When Mn2IrAl (space group P4/mmm) is calculated with r²SCAN, the site magnetic moment (max.) is 3.60 μB, the μ0M is 0.04 T, the spin polarization ratio at the Fermi energy (absolute value) is 59 % and the magnetic energy difference ΔE = E_other − EFM (lowest-energy other order) is -189 meV per magnetic atom. When monoclinic CaCdO3TeV (space group P21, no. 4) is calculated with r²SCAN+rVV10 (remark: the magnetic order is undecided), the site magnetic moment (max.) is 0.74 μB, the μ0M is 0.08 T and the magnetic energy difference ΔE = E_other − EFM (lowest-energy other order) is 0.0 meV per magnetic atom. We ran r²SCAN on monoclinic Cu5O4Ru (space group P21/m, no. 11) (remark: the magnetic order is undecided) and found that its site magnetic moment (max.) is 1.06 μB, its μ0M is 0.00 T, its spin polarization ratio at the Fermi energy (absolute value) is 0.00 % and its magnetic energy difference ΔE = E_other − EFM (lowest-energy other order) is -51 meV per magnetic atom. We ran r²SCAN+U on cubic MnMo2O4 (space group Fd-3m, no. 227) (remark: the magnetic order is undecided) and found that its site magnetic moment (max.) is 4.08 μB, its μ0M is 0.00 T and its magnetic energy difference ΔE = E_other − EFM (lowest-energy other order) is -138 meV per magnetic atom. When tetragonal Fe2MnPd (space group P4/mmm, no. 123) is calculated with r²SCAN, the site magnetic moment (max.) is 4.15 μB, the μ0M is 1.26 T, the spin polarization ratio at the Fermi energy (absolute value) is 57 % and the magnetic energy difference ΔE = E_other − EFM (lowest-energy other order) is -55 meV per magnetic atom. We ran r²SCAN+U on rhombohedral La16O48ReTi11 (space group R-3, no. 148) and found that its site magnetic moment (max.) is 1.32 μB, its μ0M is 0.00 T and its magnetic energy difference ΔE = E_other − EFM (lowest-energy other order) is -26 meV per magnetic atom. When orthorhombic Ba3Cu2O5 (space group Cmcm, no. 63) is calculated with r²SCAN, the site magnetic moment (max.) is 0.47 μB and the μ0M is 0.00 T. When monoclinic Au2O5PtZr (space group Pm, no. 6) is calculated with r²SCAN, the site magnetic moment (max.) is 0.12 μB, the μ0M is 0.01 T, the spin polarization ratio at the Fermi energy (absolute value) is 33 % and the magnetic energy difference ΔE = E_other − EFM (lowest-energy other order) is 17 meV per magnetic atom.